{"compound": "AgIn₂AsS₂", "space_group": "I4̄m2", "system": "pressurized to 1 GPa", "method": "DFT-HSE06", "calculated lowest direct bandgap [eV]": 0.835}